Computed values

HSE predicts that the neutral O vacancy (next to 1 Cd, 1 Ga and 2 In) in CdInGaO4 (space group Cm, no. 8) (cell size N_atoms = 28) has a calculated largest gap near EF of 1.532 eV and a calculated HOMO-LUMO gap of 1.532 eV.

HSE gives ScVO3 (space group R-3, no. 148) a calculated bandgap energy of 2.7 eV.

r²SCAN predicts that Li3Hg2In3Se3S5 (space group P1, no. 1) has an electron effective mass m* of 0.20 m₀.

r²SCAN predicts that S on the Sb site in Ga5PAs3Sb (space group Cm, no. 8) (1 in every 5 substituted) has a calculated largest gap near EF of 0.833 eV and a calculated HOMO-LUMO gap of 0.000 eV.

GGA-PBEsol gives Ag on the Rh site in Zr5Rh2Pt (space group Fmmm, no. 69) (1 in every 8 substituted) a density of states N(E) averaged over approximately EF ± 0.4 eV of 1.096 states/eV per atom.

HISS predicts that the (100) surface plane of Mo2RuNi (space group I4/mmm, no. 139) (3.8 Å thin film) (remark: doubtful) has a density of states N(E) averaged over approximately EF ± 0.2 eV of 0.650 states/eV per atom.

r²SCAN predicts that PrRu4As12 (space group Im-3, no. 204) (remark: doubtful: the cell isn't fully relaxed) has a density of states N(E) averaged over approximately EF ± 0.4 eV of 0.544 states/eV per atom, a spin polarization near the Fermi level of 49.11 % and a largest single-site spin moment (m_max) of 2.240 μ_B.

GGA-PBEsol predicts that the neutral Ni vacancy (site 2 of 3) in MgNi2O4 (space group C2/m, no. 12) (cell size N_atoms = 28) has a mean outward relaxation of the nearest neighbours around the defect of 0.201 angstrom and a maximum atomic displacement in the host lattice of 0.494 angstrom.